1. reaction Ti(NH2)CpCl3* → TiCpCl3* + NH2* on N/Ti-terminated TiN(100): rev-vdW-DF2 Ti-N bond length in the transition state (breaking bond) 3.36 Å, transition-state imaginary-mode wavenumber with immobile slab atoms, sign dropped 134 cm^-1, q_Bader(ads) at the TS -1.37 e, ZPE difference between transition state and initial state -0.04 eV